reaction MoO(acac)2* → MoO(acac)* + acac* on Mo(321), acac: acetylacetonate by rev-vdW-DF2 => Mo-O bond length in the transition state (breaking bond) 3.82 angstrom, absolute value of the transition-state imaginary frequency, frozen slab 74 cm-1, Bader charge on the adsorbate in the transition state (net) -3.73 e, ΔE_ZPE‡ for the forward reaction -0.06 eV